First-principles data

Calculations on gaseous C2F5CH2OH⁺ (doublet, cation of: 2,2,3,3,3-pentafluoro-1-propanol) with ωB97X-D3(BJ) yield a Hirshfeld spin population on the OH group of 0.25, a Hirshfeld spin population on the CH2 group of 0.23, a lowest Hirshfeld spin population on one C atom that bears no H of 0.04, a highest Hirshfeld spin population on one C atom that bears no H of 0.28, a lowest Hirshfeld spin population on a single F atom of 0.00 and a highest Hirshfeld atomic spin density on any F atom of 0.09.